Computed values

- LaCu₅Ag in Pnma: DFT-r2SCAN 5d orbital population per La atom (occupied states) 2.6, occupied La 5d band centre relative to E_F -2.67 eV, 4f orbital population per La atom (occupied states) 0.2, occupied La 4f band centre relative to E_F -2.25 eV, 3d orbital population per Cu atom (occupied states) 9.8, occupied Cu 3d band centre relative to E_F -2.99 eV
- rubidium tetrathiotungstate in Pnma: r2SCAN+rVV10 4p orbital population per Rb atom (occupied states) 6.0, VBM-referenced center of mass of the occupied Rb 4p partial DOS -9.87 eV, 5d orbital population per W atom (occupied states) 4.6, 3p orbital population per S atom (occupied states) 4.7, VBM-referenced center of mass of the occupied S 3p partial DOS -1.81 eV
- manganese orthotellurate in R3̄: r2SCAN+U 2p orbital population per O atom (occupied states) 5.2, VBM-referenced center of mass of the occupied O 2p partial DOS -3.95 eV
- BaLa₂Ni in R3̄m: DFT-r2SCAN 3d orbital population per Ni atom (occupied states) 8.8, occupied Ni 3d band centre relative to E_F -2.44 eV
- YCuSnTe3 in Cmcm: r2SCAN+rVV10 5s orbital population per Te atom (occupied states) 1.8, VBM-referenced center of mass of the occupied Te 5s partial DOS -11.25 eV, 5p orbital population per Te atom (occupied states) 4.6, VBM-referenced center of mass of the occupied Te 5p partial DOS -2.71 eV
- Y6GaTe5 in C2/m: r2SCAN+rVV10 4d orbital population per Y atom (occupied states) 2.1, occupied Y 4d band centre relative to E_F -3.10 eV, 4s orbital population per Ga atom (occupied states) 1.2, occupied Ga 4s band centre relative to E_F -6.40 eV, 4p orbital population per Ga atom (occupied states) 2.7, occupied Ga 4p band centre relative to E_F -1.53 eV
- La₈Sn₅As in I4̄: DFT-r2SCAN 5p orbital population per Sn atom (occupied states) 3.0, occupied Sn 5p band centre relative to E_F -1.60 eV, 4s orbital population per As atom (occupied states) 1.6, occupied As 4s band centre relative to E_F -10.62 eV, 4p orbital population per As atom (occupied states) 3.8, occupied As 4p band centre relative to E_F -2.74 eV
- YScNiPt in F-43m: DFT-r2SCAN 5d orbital population per Pt atom (occupied states) 9.0, occupied Pt 5d band centre relative to E_F -3.91 eV
- BiMnO(PO₄) in P1̄: r2SCAN+U 3p orbital population per P atom (occupied states) 1.0, VBM-referenced center of mass of the occupied P 3p partial DOS -6.22 eV, 2p orbital population per O atom (occupied states) 5.1, VBM-referenced center of mass of the occupied O 2p partial DOS -3.87 eV
- K₂Mn(SO₄)F₃ in P2₁/c: r2SCAN+U 3p orbital population per K atom (occupied states) 6.0, VBM-referenced center of mass of the occupied K 3p partial DOS -11.50 eV, 3d orbital population per Mn atom (occupied states) 4.8, VBM-referenced center of mass of the occupied Mn 3d partial DOS -3.69 eV, 3p orbital population per S atom (occupied states) 1.2, VBM-referenced center of mass of the occupied S 3p partial DOS -6.54 eV
- Pt₅CdGe in P4/mmm: DFT-r2SCAN 4p orbital population per Ge atom (occupied states) 2.8, occupied Ge 4p band centre relative to E_F -4.66 eV
- ernstburkeite (C₂H₃₀MgO₁₈S₂): r2SCAN+rVV10 3p orbital population per S atom (occupied states) 1.3, VBM-referenced center of mass of the occupied S 3p partial DOS -5.56 eV
- CdIBr in P3m1: r2SCAN+rVV10 4d orbital population per Cd atom (occupied states) 10, VBM-referenced center of mass of the occupied Cd 4d partial DOS -7.76 eV, 5p orbital population per I atom (occupied states) 5.5, VBM-referenced center of mass of the occupied I 5p partial DOS -1.49 eV, 4p orbital population per Br atom (occupied states) 5.6, VBM-referenced center of mass of the occupied Br 4p partial DOS -2.21 eV
- La₂PdPt₂ in Immm: DFT-r2SCAN 5d orbital population per La atom (occupied states) 2.1, occupied La 5d band centre relative to E_F -2.83 eV, 4f orbital population per La atom (occupied states) 0.2, occupied La 4f band centre relative to E_F -2.56 eV, 4d orbital population per Pd atom (occupied states) 9.3, occupied Pd 4d band centre relative to E_F -2.86 eV
- CsAm(SO₄)₂ in P3̄: DFT-r2SCAN 5p orbital population per Cs atom (occupied states) 6.0, VBM-referenced center of mass of the occupied Cs 5p partial DOS -7.17 eV, 6d orbital population per Am atom (occupied states) 1.1, VBM-referenced center of mass of the occupied Am 6d partial DOS -5.85 eV, 5f orbital population per Am atom (occupied states) 6.2, VBM-referenced center of mass of the occupied Am 5f partial DOS -0.51 eV
- AgCuCr₄Se₈ in F4̄3m: DFT-r2SCAN 4d orbital population per Ag atom (occupied states) 9.7, occupied Ag 4d band centre relative to E_F -4.00 eV, 3d orbital population per Cu atom (occupied states) 9.7, occupied Cu 3d band centre relative to E_F -2.12 eV, 3d orbital population per Cr atom (occupied states) 4.8, occupied Cr 3d band centre relative to E_F -2.06 eV
- Zr₄Zn in I4/m: DFT-r2SCAN 4d orbital population per Zr atom (occupied states) 3.2, occupied Zr 4d band centre relative to E_F -1.44 eV, 3d orbital population per Zn atom (occupied states) 9.9, occupied Zn 3d band centre relative to E_F -6.96 eV
- CaLa₇Mn₈O₂₄ in Pm: r2SCAN+U 2p orbital population per O atom (occupied states) 4.9, occupied O 2p band centre relative to E_F -4.08 eV
- BaCaPdSi₃ in Fmmm: DFT-r2SCAN 5p orbital population per Ba atom (occupied states) 6.0, occupied Ba 5p band centre relative to E_F -13.19 eV, 4d orbital population per Pd atom (occupied states) 9.5, occupied Pd 4d band centre relative to E_F -3.09 eV, 3p orbital population per Si atom (occupied states) 3.3, occupied Si 3p band centre relative to E_F -2.75 eV
- Sc₄SnGeC in Cmcm: DFT-r2SCAN 4s orbital population per Ge atom (occupied states) 1.5, occupied Ge 4s band centre relative to E_F -8.41 eV, 4p orbital population per Ge atom (occupied states) 3.5, occupied Ge 4p band centre relative to E_F -2.12 eV, 2p orbital population per C atom (occupied states) 3.5, occupied C 2p band centre relative to E_F -2.95 eV
- YRhPdSi₂ in I4̄m2: DFT-r2SCAN 4d orbital population per Y atom (occupied states) 2.1, occupied Y 4d band centre relative to E_F -2.88 eV, 4d orbital population per Rh atom (occupied states) 8.4, occupied Rh 4d band centre relative to E_F -3.22 eV, 4d orbital population per Pd atom (occupied states) 9.2, occupied Pd 4d band centre relative to E_F -4.42 eV
- Ca₂SbS in R3̄m: r2SCAN+rVV10 5s orbital population per Sb atom (occupied states) 1.8, occupied Sb 5s band centre relative to E_F -8.72 eV, 5p orbital population per Sb atom (occupied states) 4.4, occupied Sb 5p band centre relative to E_F -1.74 eV, 3p orbital population per S atom (occupied states) 5.4, occupied S 3p band centre relative to E_F -3.63 eV
- Ti6NbIn5 in Cmmm: DFT-r2SCAN 3d orbital population per Ti atom (occupied states) 2.9, occupied Ti 3d band centre relative to E_F -1.25 eV, 4d orbital population per Nb atom (occupied states) 4.5, occupied Nb 4d band centre relative to E_F -1.51 eV, 5s orbital population per In atom (occupied states) 1.1, occupied In 5s band centre relative to E_F -6.22 eV
- NiTeSe₃ in C2/m: DFT-r2SCAN 4p orbital population per Se atom (occupied states) 4.3, occupied Se 4p band centre relative to E_F -3.80 eV